Simulation summary

## 4H-SiC (P63mc), Be on Si's site next to interstitial O, 4H polytype, charge -1, Cs symmetry, atom: the defect's Be, with 1 O and 3 C as neighbours
r2SCAN results
Einstein frequency along the stiffest axis (all other atoms fixed): 634 cm⁻¹
Einstein wavenumber along the intermediate principal axis (all other atoms fixed): 572 cm⁻¹
Einstein wavenumber along the softest principal axis (all other atoms fixed): 489 cm⁻¹